When Hf1 Pd1 Rh2 (P4/mmm) is calculated with PBEsol, the bulk modulus B is 231 GPa. When Cu1 Ga1 Sr1 (P63/mmc) is calculated with PBEsol, the bulk modulus B is 49 GPa. When InGa2Al2Sb5 (Imm2) is calculated with r2SCAN, the bulk modulus B is 52 GPa. We ran PBEsol on Al2 Co1 Ni3 (P2/m) and found that its bulk modulus B is 187 GPa.